Computed values

Formula & Case & Method & Remark & Result \\
\hline
Si(100)-(2×1):H,OH in which every dimer carries one OH and one H and every OH sits on the same side of the row & etch step (*Si)2(*SiH)Si(OH) + HF(g) + HF(g) → (*Si)(*SiH)SiF(OH) + *SiH + HF(g) (HF breaking the Si-Si back bond, with a second HF as the proton's relay), in-plane supercell area: 1.18 nm2 & transition-state theory on HSE06-D3(BJ)//r²SCAN+rVV10 & r2SCAN+rVV10 missed its lab check on barriers & log10(k/s⁻¹) from the adsorbed state at 25 °C -15.3; log10(k/s⁻¹) from the adsorbed state at 250 °C -2.9; log10(k/s⁻¹) from the adsorbed state at 600 °C 3.7 \\
α-cristobalite SiO2(101) with 4.9 single silanols per nm² & reaction O-Ru(EtCp)* + H2O + H2O → O-Ru(OH)* + EtCpH + H2O (co-reactant's ligand exchange; following O-H* + Ru(EtCp)(dmpd) → O-Ru(EtCp)* + Hdmpd; the grafted Ru is bonded to one O and one OH of the surface; dmpd = 2,4-dimethylpentadienyl), 1.63 nm² cell & transition-state theory on HSE06-D3(BJ)//r²SCAN+rVV10 & r2SCAN+rVV10 missed its lab check on barriers; a lower path may exist; a spin crossing wasn't calculated; the products lie above the transition state & log10(k/s⁻¹) from the adsorbed state at 100 °C -6.3; log10(k/s⁻¹) from the adsorbed state at 200 °C -2.3; log10(k/s⁻¹) from the adsorbed state at 300 °C 0.3; log10(k/s⁻¹) from the adsorbed state at 400 °C 2.1 \\
H-terminated Si(001)-(2×1) with rebonded SB steps & reaction H* + H* → H2(g) (recombinative desorption) at the two atoms of the upper terrace's last dimer (Ge-H and Ge-H), 4.73 nm² simulation cell & transition-state theory on HSE06-D3(BJ)//r²SCAN+rVV10 with a CCSD(T) cluster correction & r2SCAN+rVV10 missed its lab check on barriers & log10 k (k in s⁻¹) at 400 °C -3.2; log10 k (k in s⁻¹) at 600 °C 0.8; log10 k (k in s⁻¹) at 800 °C 3.2; log10 k (k in s⁻¹) at 1000 °C 4.9 \\